| Crystal | Space group | System | Method | Volume [Å³/atom] |
|---|---|---|---|---|
| ErBeSi | P63/mmc | - | r2SCAN | 17 |
| CsKNb2O6 (cesium potassium niobium oxide) | I4mm, tetragonal | spin polarization neglected | r2SCAN | 17 |